{"compound": "TaHf", "space_group": "Pm3̄m, No. 221", "method": "SevenNet-0 (machine-learned potential)", "energy of mixing from Ta and Hf in the Im-3m structure [meV/atom]": 110.0}